When interstitial H in the HfO2/Si(001) interface region (0.1 Å into the amorphous HfO2 from interface 2, the lower (001) face of Si against HfO2, bonded to 1 O at charge +1, bonded to 1 H at charge -1, Fermi level at the VBM of Si, against H2 molecules) is calculated with DFT-HSE06 (remark: one site in one model; the defect moves or rebonds away from this site; its depth differs with its charge; not checked against measurements), the E_f (q = -1) is 1.30 eV.

When interstitial O near the a-ZrO2/a-Al2O3 interface (1.5 Å into the amorphous Al2O3 from interface 1, bonded to 1 Al + 3 Zr at charge +2, bonded to 3 Al + 1 Zr at charge -2, Fermi level at the VBM of amorphous ZrO2, against O2 molecules) is calculated with DFT-HSE06 (remark: one site in one model; not converged with the cell's size; not checked against measurements), the E_f (q = -1) is 2.91 eV.

When interstitial H near the interface of SiO2 on relaxed Si0.75Ge0.25(001) (0.2 Å into the Si0.75Ge0.25 from interface 1, bonded to 2 Si at charge +1, bonded to 1 Si at charge -1, Fermi level at the VBM of Si0.75Ge0.25, against H2 molecules) is calculated with DFT-r2SCAN (remark: one site in one model; not checked against measurements), the E_f (q = +1) is 0.70 eV and the E_f (q = 0) is 1.36 eV.

We ran HSE06 (relaxed in HSE06) on interstitial fluorine in low-density amorphous InGaZnO4 (5.24 g/cm³) (site where it relaxes to a fluoride ion in charge state -1, F coordinated to two In atoms at 2.16 and 2.18 Å, EF at the CBM, relative to ½F2) (remark: a learned potential made the glass; not checked against measurements; one site in one model) and found that its E_f (q = -1) is -3.38 eV.

We ran HISS on an O vacancy near the interface of amorphous HfO2 on monolayer WSe2 (5.2 Å into the amorphous HfO2 from interface 1, at a site bonded to 4 Hf, Fermi level at the VBM of monolayer WSe2, against O2 molecules) (remark: one site in one model; a nearby site is lower; a lower state of another sort isn't counted; a lower structure may be missing; not checked against measurements) and found that its E_f (q = +2) is 3.76 eV.

When SiH2I adsorbed on Ru/Si-terminated CsCl-type RuSi(110) precovered with 14.4 Si per nm² (0.97 nm² cell) is calculated with optB88-vdW//rev-vdW-DF2 (remark: the same calculation in rev-vdW-DF2 missed its lab check on clean surfaces; the surface itself rearranges), the formation energy relative to SiH4(g), HI(g) and H2(g) is -1.45 eV and the change in adsorbate binding energy from the clean surface (positive = weakened, negative = strengthened) is 0.81 eV.

We ran DFT-r2SCAN on Sn_Ga near the a-HfO2/a-InGa3Zn2O8 interface (1.4 Å into the amorphous InGa3Zn2O8 from interface 1, at a site bonded to 5 O, Fermi level at the VBM of amorphous InGa3Zn2O8, against grey Sn and α-Ga) (remark: one site in one model; includes a wider rearrangement of the stack; a lower state of another sort isn't counted; not converged with the cell's size; not checked against measurements) and found that its E_f (q = +1) is -0.89 eV.

When interstitial Ga near the interface of amorphous Al2O3 on amorphous InGa3Zn2O8 (1.8 Å into the amorphous InGa3Zn2O8 from interface 1, bonded to 4 O at charge +3, bonded to 3 O + 1 Zn at charge +1, Fermi level at the VBM of amorphous InGa3Zn2O8, against α-Ga) is calculated with HISS (remark: one site in one model; includes a wider rearrangement of the stack; not converged with the cell's size; a hybrid's energy for a metal is a doubtful reference; not checked against measurements), the E_f (q = +1) is -3.33 eV.

We ran r²SCAN+rVV10//rev-vdW-DF2 on SiH3SiH2 adsorbed on silicon-terminated IrSi(011) (lattice axes b < a < c) with a precoverage of 7.6 Si per nm² (slab area 1.57 × 10⁻¹⁴ cm² per cell) (remark: the same calculation in rev-vdW-DF2 missed its lab check on clean surfaces) and found that its energy of formation from SiH4(g) and H2(g) is -0.98 eV.

We ran r²SCAN+rVV10//rev-vdW-DF2 on Al(CH3)2 adsorbed on Al-terminated RuAl(100) precovered with 3.1 (Cp) per nm² (1.61 nm² cell) (remark: the same calculation in rev-vdW-DF2 missed its lab check on clean surfaces; an adsorbed state may be short-lived) and found that its formation energy with Al(s), CH4(g) and H2(g) as reference states is 1.04 eV.

We ran DFT-HSE06 on an O-vacancy defect near the Hf0.5Zr0.5O2(100) (orthorhombic)/Al2O3 (amorphous) interface (1.3 Å into the amorphous Al2O3 from interface 1, at a site bonded to 3 Al, Fermi level at the VBM of orthorhombic Hf0.5Zr0.5O2, against O2 molecules) (remark: one site in one model; not checked against measurements) and found that its E_f (q = +1) is 3.12 eV and its E_f (q = 0) is 6.45 eV.

We ran RPBE//rev-vdW-DF2 on HCO* on C6H6-precovered Mo(321), 1.2 C6H6 nm⁻² (slab area 1.67 × 10⁻¹⁴ cm² per cell) (remark: the same calculation in rev-vdW-DF2 missed its lab check on clean surfaces) and found that its formation energy relative to CH4(g), H2O(g) and H2(g) is 0.89 eV.

We ran rev-vdW-DF2 on atomic Si adsorbed on Si-terminated tetragonal MoSi2(112) precovered with 14.5 O per nm² (slab area 1.24 × 10⁻¹⁴ cm² per cell) (remark: this method missed its lab check on clean surfaces; the surface itself rearranges; the layer rearranges into a higher form than its reference, and a lower one may exist; the layer has a lower arrangement that the search missed; may include a further rebuilding of the surface) and found that its energy of formation from SiH4(g) and H2(g) is 0.86 eV and its change in adsorbate binding energy from the clean surface (positive = weakened, negative = strengthened) is 1.04 eV.

When oxygen vacancy near the HfO2/Ge(001) interface (1.1 Å into the amorphous HfO2 from interface 2, the lower (001) face of Ge against HfO2, at a site bonded to 1 Ge + 1 Hf, Fermi level at the VBM of Ge, against O2 molecules) is calculated with HISS (remark: one site in one model; not checked against measurements), the E_f (q = -1) is 5.40 eV and the E_f (q = -2) is 7.13 eV.

When H interstitial in amorphous In-Ga-Sn-O (In:Ga:Sn = 1:1:1) (averaged over sites, EF = CBM, ½H2 reference) is calculated with DFT-r2SCAN (remark: a learned potential made the glass; not checked against measurements; some of its traps are shallow in r2SCAN, and may ionise in a larger cell), the E_f (q = -1) is 0.42 eV.

When interstitial C near the interface of SiO2 on the polar faces of 4H-SiC (model 3) (0.6 Å into the amorphous SiO2 from interface 2, the C face, (000-1), of 4H-SiC against SiO2, bonded to 1 C + 1 O at charge +2, bonded to 1 C + 1 H + 2 Si at charge -2, Fermi level at the VBM of 4H-SiC, against graphite) is calculated with HISS (remark: one site in one model; includes a wider rearrangement of the stack; the defect moves or rebonds away from this site; not checked against measurements), the E_f (q = -1) is 6.24 eV.